First-principles data

| formula | symmetry | method | result |
|---|---|---|---|
| AsMg2SbSe6 | R3, rhombohedral | HSE06+D3 | optical transition energy (median) 5.598 eV; energy of mixing ΔE_mix (reference states: MgSbSe3 and MgAsSe3, both in space group R-3) 1.973 meV per atom |
| AsAu3CsRb2Sb | Cm, monoclinic | r²SCAN | optical transition energy (median) 3.435 eV |
| PbGe2Si5 | Fmm2 | GGA-PBEsol | optical transition energy (median) 3.110 eV |
| HfPtS8TiZr | P2/m, monoclinic | MS-PBEl | optical transition energy (median) 3.358 eV |